rhombohedral RbLaO2(0001) on cubic BAs(111)B, lattice match 2 by r2SCAN+rVV10 with HSE06 band edges => VBO (film − the substrate) -1.01 eV, CBO (film − the substrate) 1.99 eV
cubic SnF3(100) on tetragonal BaO2(001) by r2SCAN+rVV10 with HSE06 band edges => VBO (film − the substrate) -2.01 eV, CBO (film − the substrate) -1.89 eV
cubic Li2Se(110) on cubic BaSnO3(110) by r2SCAN+rVV10 with HSE06 band edges => VBO (film − the substrate) 2.64 eV, CBO (film − the substrate) 3.73 eV
Pnma LaInO3(100) on I-42d CuGaSe2(110) by r2SCAN+rVV10 with HSE06 band edges => VBO (film − the substrate) -2.41 eV, CBO (film − the substrate) 0.573 eV
CaFe2O4-type SrY2O4(100) on cubic Ge(111), lattice match 3 by r2SCAN+rVV10 with HSE06 band edges => VBO (film − the substrate) -2.92 eV, CBO (film − the substrate) 1.71 eV
rock-salt KF(100) on cubic MgS(100), lattice match 2 by r2SCAN+rVV10 with HSE06 band edges => VBO (film − the substrate) -4.50 eV, CBO (film − the substrate) 0.0613 eV
R-3 NaBiO3(0001) on P42/mnm SnO2(101) by r2SCAN+rVV10 with HSE06 band edges => VBO (film − the substrate) 0.595 eV, CBO (film − the substrate) 0.377 eV
orthorhombic CaTiO3(100) on half-Heusler LiAlGe(110) by r2SCAN+rVV10 with HSE06 band edges => VBO (film − the substrate) -3.86 eV, CBO (film − the substrate) -0.256 eV